Calculated properties

PBEsol gives AuSbF$_{6}$ (#148) (remark: doubtful) a frequency of the lowest Γ-point optical mode (negative values denote imaginary frequencies) of 46.46 cm⁻¹.
r2SCAN predicts that InBi (P4/nmm) (remark: doubtful: it relaxed to a cell whose proportions differ from the given one's by over 8%) has a mean density of states in a window of roughly ±0.4 eV centred on E$_{F}$ of 0.312 states/eV per atom.
HSE06 gives Cd2Hg3Zn3Se8 (P3m1) (on the lattice of Cd2Hg3Zn3S8) a calculated bandgap energy of 0.98 eV.
SevenNet-l3i5 (machine-learned potential) gives LaPdGa$_{6}$ (#123) a volume of 19.6 Å^3/atom.
WC predicts that NbAgCo4 (F-43m) has a mean density of states in a window of roughly ±0.2 eV centred on E$_{F}$ of 1.403 states/eV per atom, a near-E$_{F}$ spin polarization of -56.82 % and a max. atomic spin moment m$_{s}$ of 0.831 μB.
HISS gives V5Ni (Cmmm) (at 6 GPa) a calculated bandgap energy of 0.00 eV.
DD-r²SCANH predicts that HfAuGa (#216) has a calculated direct gap E$_{g}$,dir of 1.366 eV.
HSE06 predicts that Ti4Te3Se (C2) (remark: without LO-TO splitting) has a maximum zone-center phonon frequency (no LO-TO splitting) of 286 cm⁻¹.
PET-OMat-S (machine-learned potential) gives MoSnO4 (P213) a volume of 18.1 Å^3/atom.
PBEsol predicts that CoPt3 (C2/m) has a frequency of the lowest Γ-point optical mode (negative values denote imaginary frequencies) of 87.90 cm⁻¹.
HSE06 gives MgPb3SnS5 (R3m) a volume of 24.3 Å^3/atom.
PET-MAD-S 1.6 (machine-learned potential) predicts that VGeP (P4/nmm) has a Hill shear modulus of 104.3 GPa, an aggregate Young's modulus Y (VRH) of 255.2 GPa, an elastic constant C$_{11}$ of 279.8 GPa, an elastic constant C$_{12}$ of 116.9 GPa, an elastic constant C$_{13}$ of 61.42 GPa and an elastic constant C$_{33}$ of 344.9 GPa.
HISS predicts that CaRu$_{2}$SiGe (#107) has a mean density of states in a window of roughly ±0.2 eV centred on E$_{F}$ of 0.161 states/eV per atom.
HSE06+BSE predicts that NaLiSeO4 (F-43m) has a binding energy of the lowest Q = 0 exciton of 2.223 eV and a n at 589 nm including e–h interaction of 1.584.
LDA predicts that V$_{8}$Au (#139) has a mean density of states in a window of roughly ±0.2 eV centred on E$_{F}$ of 1.029 states/eV per atom.
MACE-MPA-0 (machine-learned potential) predicts that Eu4STe3 (C2/m) (remark: without LO-TO splitting) has a maximum zone-center phonon frequency (no LO-TO splitting) of 170 cm⁻¹.